Calculated properties

gaseous Al(nPr)Cl2, name: dichloro(propyl)aluminium | G0W0@ωB97X-D3(BJ)//ωB97X-D3(BJ) (remark: not checked against measurements) | binding energy of occupied level 14, counted from the highest, with levels of like energy grouped 19.8 eV | binding energy of occupied level 15, counted from the highest, with levels of like energy grouped 22.4 eV | binding energy of occupied level 16, counted from the highest, with levels of like energy grouped 25.0 eV | binding energy of occupied level 17, counted from the highest, with levels of like energy grouped 25.2 eV
bare monoclinic HfO2(001), ordered monolayer of the thiol C6H5F9S (R-SH → RS* + H*, R = 1H,1H,2H,2H-perfluorohexyl, H* on a surface anion), 2.53 molecules per nm², 2 per cell | BEEF-vdW on rev-vdW-DF2 geometries (remark: not checked against measurements; the surface may rebuild to a lower form) | ΔE_rxn per molecule (vs uncoated surface + gas, negative if favourable) -1.62 eV